First-principles data

## lanthanum rhodium phosphide (LaRh₂P₂) (I4/mmm, no. 139)
r2SCAN results
remark: the magnetic order is undecided
largest atom-resolved magnetic moment: 0.31 Bohr magnetons
spontaneous magnetization: 0.00 T
absolute spin polarisation at the Fermi level: 0.00 %
energy by which FM order is favored over the best competing order: -3 meV per magnetic atom

## CeNi₃ intermetallic (Immm, no. 71)
r2SCAN results
largest atom-resolved magnetic moment: 0.46 Bohr magnetons
spontaneous magnetization: 0.03 T
absolute spin polarisation at the Fermi level: 28 %

## vanadium(II) phosphate (V₃(PO₄)₂) (Cmc2₁, no. 36)
r2SCAN+U results
largest atom-resolved magnetic moment: 2.24 Bohr magnetons
spontaneous magnetization: 0.00 T
energy by which FM order is favored over the best competing order: -41 meV per magnetic atom

## GdYSc₃GaO₆(O₂)₃ (P1, no. 1)
r2SCAN results
remark: the magnetic order is undecided
largest atom-resolved magnetic moment: 6.85 Bohr magnetons
spontaneous magnetization: 0.40 T
energy by which FM order is favored over the best competing order: -1 meV per magnetic atom

## Co₃Ir intermetallic (P2₁/m, no. 11)
r2SCAN results
largest atom-resolved magnetic moment: 2.01 Bohr magnetons
spontaneous magnetization: 1.50 T
absolute spin polarisation at the Fermi level: 40 %
energy by which FM order is favored over the best competing order: 37 meV per magnetic atom

## K7Mo3O13 (P1)
r2SCAN+U results
remark: the magnetic order is undecided
largest atom-resolved magnetic moment: 0.92 Bohr magnetons
spontaneous magnetization: 0.03 T
energy by which FM order is favored over the best competing order: 0.0 meV per magnetic atom

## Mn₂Fe₃Ga₃ intermetallic (Pmmm, no. 47)
r2SCAN results
largest atom-resolved magnetic moment: 3.16 Bohr magnetons
spontaneous magnetization: 1.52 T
absolute spin polarisation at the Fermi level: 19 %
energy by which FM order is favored over the best competing order: 34 meV per magnetic atom

## V2Mo3O12 (C2/c)
r2SCAN+U results
largest atom-resolved magnetic moment: 0.96 Bohr magnetons
spontaneous magnetization: 0.00 T
energy by which FM order is favored over the best competing order: -14 meV per magnetic atom

## MgGaCrO4 (Imma)
r2SCAN results
largest atom-resolved magnetic moment: 2.43 Bohr magnetons
spontaneous magnetization: 0.00 T
energy by which FM order is favored over the best competing order: -16 meV per magnetic atom

## Fe₃Co₄Al intermetallic (P4/mmm, no. 123)
r2SCAN results
largest atom-resolved magnetic moment: 3.07 Bohr magnetons
spontaneous magnetization: 1.90 T
absolute spin polarisation at the Fermi level: 74 %
energy by which FM order is favored over the best competing order: 250 meV per magnetic atom

## manganese iron germanide (Mn₇Fe₅Ge₆) (Amm2, no. 38)
r2SCAN results
largest atom-resolved magnetic moment: 3.38 Bohr magnetons
spontaneous magnetization: 1.58 T
absolute spin polarisation at the Fermi level: 64 %
energy by which FM order is favored over the best competing order: 33 meV per magnetic atom

## Ni₅Sb₄O₁₅ (P2₁, no. 4)
HSE06 results
largest atom-resolved magnetic moment: 1.69 Bohr magnetons
spontaneous magnetization: 0.00 T
energy by which FM order is favored over the best competing order: -14 meV per magnetic atom